Within r2SCAN, intermetallic Pd8CdAu7Bi2 [Cm, #8] is found to have a mean atomic volume of 17.3 Å³/atom.
Within HSE06, a S substitutional on O (5-fold site) in barium tantalum oxide Ba4Ta2O9 [P6_3/m, #176] (1 in 18) is found to have a cell length a of 6.220 angstrom, a c lattice constant of 16.11 angstrom, a doped-site bond distance d_avg, averaged over the 2 nearest neighbours of 2.657 angstrom and a ΔV/V (per-atom volumes) of 2.022 %.
Within PBEsol, Ta8Rh2GaSn [P422] is found to have a bulk modulus K of 211 GPa.
intermetallic Nb4Mo3Ru2 [P-3m1, #164] was studied in MS-PBEl, where its density of states within about 0.2 eV of the Fermi energy equals 0.639 states/eV per atom.
An Al substitutional on Pt (next to 8 Co and 4 Pt) in intermetallic Fe3Co2Pt7Ni2 [P4/mmm, #123] (14.3% Al) was studied in PBEsol, where its density of states within about 0.4 eV of the Fermi energy equals 1.083 states/eV per atom, its spin polarization around the Fermi energy equals -33.70 %, its total spin moment ms of the cell equals 13.8 μB and its largest on-site spin moment equals 2.896 μB.
The (10-10) surface of intermetallic Sc3NiAl5 [P-62m, #189] (5.8 Å film) was studied in SG4, where its work function Φ equals 3.60 eV.
Within r2SCAN+D3(BJ)+SOC, a neutral In-on-Ag antisite (site 3 of 4) in intermetallic Ag9ZnIn2 [P4/mmm, #123] (24-atom cell, from the pure elements) (remark: doubtful: it includes the strain energy of another functional's geometry) is found to have a ΔEf of 0.18 eV.
Within HSE06, the potassium barium antimonide KBaSb [P6_3/mmc, #194] is found to have a theoretical band gap of 0.83 eV.
The (100) surface of tantalum niobium carbide TaNbC2 [P4/nmm, #129] (4.7 Å film) was studied in HSE06, where its density of states within about 0.2 eV of the Fermi energy equals 0.473 states/eV per atom.
A sheet of lead cadmium iodide PbCdI4 [C2/m, #12] (2 layers) was studied in rVV10, where its hole effective mass mh* harmonically averaged over directions equals 0.733 m_0.
Within r2SCAN, a neutral Cd vacancy in Cd3Sn3WO12 [R3] (38-atom cell, from the pure elements) is found to have a ΔEf of 5.57 eV.
The (11-20) surface of tantalum zinc gallium carbide Ta4ZnGaC2 [P-6m2, #187] (4.6 Å film) was studied in r2SCAN+SOC, where its work function Φ equals 3.80 eV.
Within r2SCAN+SOC, the (100) surface of SrScSb [P4/nmm] (11.3 Å film) is found to have a theoretical band gap of 0.00 eV.
intermetallic CuInGa3 [P2_1/m, #11] was studied in r2SCAN, where its mean atomic volume equals 17.8 Å³/atom.
The (010) surface of Cd2ZnS2Te [Cm, #8] (4.1 Å film) was studied in HISS+SOC, where its electron affinity χ equals 3.12 eV.
CuFeCoSnGe [Pmma, #51] was studied in AM05 (remark: doubtful: it includes the strain energy of another functional's geometry), where its alloy formation enthalpy from the Pmma parent compounds CuFeCoGe2 and CuFeCoSn2 equals 24.07 meV atom⁻¹.